Task: estimate the RPBE result for Sc2IrGa8(113) (space group P4/mmm) (remark: on (113), next to Ga and Sc).
Answer: dissociation barrier of adsorbed N2 (RPBE) 2.01 eV, RPBE activation energy for N2 dissociation from the gas phase 1.80 eV, RPBE dissociative adsorption energy of N2 (adjacent fragments) 0.17 eV and RPBE energy of the N2 dissociation transition state relative to the gas-phase molecule and clean surface 1.795 eV